Computed values

exit-channel complex of the gas-phase HfH₂Cl₂ + SiH₄ → HfH₃Cl + SiH₃Cl ligand exchange, 2S+1 = 1 by r2SCAN-D4//ωB97X-D3(BJ) (remark: not checked against measurements) → relative enthalpy ΔH at 298 K (isolated reactants taken as zero) 93.3 kJ mol⁻¹
reactant complex of the gas-phase protolysis NbH3Cp2 + HCl → NbH3CpCl + CpH, 2S+1 = 1 by r2SCAN-D4//ωB97X-D3(BJ) (remark: not checked against measurements) → relative enthalpy ΔH at 298 K (isolated reactants taken as zero) -32.7 kJ mol⁻¹
reactant complex of the gas-phase abstraction Mo((CH3)3CN)2(N(CH3)2)2 + CH3 → Mo((CH3)3CN)2(CH3NCH2)(N(CH3)2) + CH4, S = 1/2 by PW6B95-D3(BJ)//ωB97X-D3(BJ) (remark: not checked against measurements) → relative enthalpy ΔH at 298 K (isolated reactants taken as zero) -9.9 kJ mol⁻¹
pre-reaction complex of the gas-phase protolysis RhF₆ + (CH₃)₃CNH₂ → Rh((CH₃)₃CNH)F₅ + HF, spin quartet by ωB97M-V//ωB97X-D3(BJ) (remark: not checked against measurements) → relative enthalpy ΔH at 298 K (isolated reactants taken as zero) -243.6 kJ mol⁻¹
the product complex of the gas-phase ligand exchange Ru(acac)3 + BH3 → RuH(acac)2 + BH2OC(CH3)(CHC(CH3)(O)), doublet; acac: acetylacetonate by PBE0-D3(BJ)//ωB97X-D3(BJ) (remark: not checked against measurements) → relative enthalpy ΔH at 298 K (isolated reactants taken as zero) -134.5 kJ mol⁻¹
pre-reactive complex for the silylation reaction YCl₃ + SiH₂Cl₂ → Y(SiHCl₂)Cl₂ + HCl in the gas phase, 2S+1 = 1 by ωB97M-V//ωB97X-D3(BJ) (remark: not checked against measurements) → relative enthalpy ΔH at 298 K (isolated reactants taken as zero) -63.3 kJ mol⁻¹
product complex of the gas-phase ligand exchange SnCl2 + Al(N(CH3)2)3 → Sn(N(CH3)2)Cl + Al(N(CH3)2)2Cl, 2S+1 = 1 by r2SCAN-D4//ωB97X-D3(BJ) (remark: not checked against measurements) → relative enthalpy ΔH at 298 K (isolated reactants taken as zero) -218.7 kJ mol⁻¹
the reactant complex of the gas-phase protolysis Al(CH3)ClF + HF → AlClF2 + CH4, singlet by ωB97M-V//ωB97X-D3(BJ) (remark: not checked against measurements) → relative enthalpy ΔH at 298 K (isolated reactants taken as zero) -52.6 kJ mol⁻¹
product complex (PC) of the gas-phase protolysis reaction Sn(N(CH₃)₂)4 + HI → Sn(N(CH₃)₂)3I + HN(CH₃)₂, 2S+1 = 1 by PW6B95-D3(BJ)//ωB97X-D3(BJ) (remark: not checked against measurements) → relative enthalpy ΔH at 298 K (isolated reactants taken as zero) -150.9 kJ mol⁻¹
intermediate of the gas-phase ligand exchange Ru(acac)2(CO)2 + Al(CH3)2Cl → Ru(acac)Cl(CO)2 + Al(acac)(CH3)2, singlet, with both the old and the new bonds; acac: acetylacetonate by r2SCAN-D4//ωB97X-D3(BJ) (remark: not checked against measurements) → relative enthalpy ΔH at 298 K (isolated reactants taken as zero) -85.4 kJ mol⁻¹
product complex of the gas-phase reaction Hf(CH3O)(MeCp)2(CH3) + HOSiH2OSiH2OH → Hf(OSiH2OSiH2OH)(CH3O)(MeCp)(CH3) + MeCpH, singlet; path: direct proton transfer from the second OH; second reactant: a molecular model of a pair of neighbouring silanols; surface modeled: silica; MeCpH: 1-methylcyclopentadiene by PW6B95-D3(BJ)//ωB97X-D3(BJ) (remark: not checked against measurements) → relative enthalpy ΔH at 298 K (isolated reactants taken as zero) -70.7 kJ mol⁻¹
reactant complex of the gas-phase abstraction Pt(CH3)2(cod) + NH2 → Pt(cyclo[CH2CH2CHCHCH2CHCHCH])(CH3)2 + NH3, doublet; cod: 1,5-cyclooctadiene by r2SCAN-D4//ωB97X-D3(BJ) (remark: not checked against measurements) → relative enthalpy ΔH at 298 K (isolated reactants taken as zero) -43.8 kJ mol⁻¹
intermediate of the gas-phase ligand exchange Co(Me-amd)2 + BH3 → CoH(Me-amd) + BH2N(C(CH3)(NCH3))(CH3), quartet, with both the old and the new bonds; Me-amd: N,N'-dimethylacetamidinate by ωB97M-V//ωB97X-D3(BJ) (remark: not checked against measurements) → relative enthalpy ΔH at 298 K (isolated reactants taken as zero) -227.9 kJ mol⁻¹
initial complex formed between Rh(CH₂CHCH₂)(CO) and HBr in the gas phase before the oxidative-addition step that yields RhH(CH₂CHCH₂)Br(CO), 2S+1 = 1 by ωB97M-V//ωB97X-D3(BJ) (remark: not checked against measurements) → relative enthalpy ΔH at 298 K (isolated reactants taken as zero) -64.6 kJ mol⁻¹
pre-reaction complex of the gas-phase protolysis RhF₆ + CH₃CH(CH₃)OH → Rh(CH₃CH(CH₃)O)F₅ + HF, spin quartet by PBE0-D3(BJ)//ωB97X-D3(BJ) (remark: not checked against measurements) → relative enthalpy ΔH at 298 K (isolated reactants taken as zero) -132.3 kJ mol⁻¹
an intermediate of the gas-phase ligand exchange Mo((CH3)3CN)2(N(CH3)2)2 + AlH(CH3)2 → MoH((CH3)3CN)2(N(CH3)2) + Al(N(CH3)2)(CH3)2, singlet, with both the old and the new bonds by r2SCAN-D4//ωB97X-D3(BJ) (remark: not checked against measurements) → relative enthalpy ΔH at 298 K (isolated reactants taken as zero) -142.6 kJ mol⁻¹
the reactant complex of the gas-phase reaction Mo(MeCp)(CO)(NO) + C6H5OH → MoH(OC6H5)(MeCp)(CO)(NO), singlet; second reactant: a molecular model of a phenolic hydroxyl; surface modeled: an oxidised carbon mask, or a resist by PW6B95-D3(BJ)//ωB97X-D3(BJ) (remark: not checked against measurements) → relative enthalpy ΔH at 298 K (isolated reactants taken as zero) -105.2 kJ mol⁻¹
reactant complex of the gas-phase abstraction Al(CH3CH(CH3)O)(CH3)2 + F → Al(CH3C(CH3)O)(CH3)2 + HF, S = 1/2 by ωB97M-V//ωB97X-D3(BJ) (remark: not checked against measurements) → relative enthalpy ΔH at 298 K (isolated reactants taken as zero) -339.4 kJ mol⁻¹
pre-reaction complex of the gas-phase protolysis Rh(CH₃O)Cl₂ + CH₃OH → Rh(CH₃O)₂Cl + HCl, 2S+1 = 1 by PBE0-D3(BJ)//ωB97X-D3(BJ) (remark: not checked against measurements) → relative enthalpy ΔH at 298 K (isolated reactants taken as zero) -76.7 kJ mol⁻¹
intermediate of the gas-phase ligand exchange CoCp2 + Al(CH3)3 → Co(CH3)Cp + Al(CH3)2Cp, doublet, old and new bonds both present by PW6B95-D3(BJ)//ωB97X-D3(BJ) (remark: not checked against measurements) → relative enthalpy ΔH at 298 K (isolated reactants taken as zero) 18.3 kJ mol⁻¹
product complex (PC) for the abstraction ReCl₅(g) + CH₃(g) → ReCl₄(g) + CH₃Cl(g), spin quartet by PW6B95-D3(BJ)//ωB97X-D3(BJ) (remark: not checked against measurements; strong spin-orbit coupling is left out) → relative enthalpy ΔH at 298 K (isolated reactants taken as zero) -145.1 kJ mol⁻¹
the reactant complex of the gas-phase protolysis Ta(NH2)I4 + NH3 → Ta(NH2)2I3 + HI, singlet by PBE0-D3(BJ)//ωB97X-D3(BJ) (remark: not checked against measurements) → relative enthalpy ΔH at 298 K (isolated reactants taken as zero) -97.3 kJ mol⁻¹
pre-reaction complex of the gas-phase protolysis InCl₃ + (CH₃)₂NNH₂ → In(CH₃N(CH₃)NH)Cl₂ + HCl, 2S+1 = 1 by ωB97M-V//ωB97X-D3(BJ) (remark: not checked against measurements) → relative enthalpy ΔH at 298 K (isolated reactants taken as zero) -144.8 kJ mol⁻¹
pre-reaction complex of the gas-phase ligand exchange GeCl₃CH₃ + Al(CH₃)₃ → GeCl₂(CH₃)₂ + Al(CH₃)₂Cl, 2S+1 = 1 by r2SCAN-D4//ωB97X-D3(BJ) (remark: not checked against measurements) → relative enthalpy ΔH at 298 K (isolated reactants taken as zero) -26.6 kJ mol⁻¹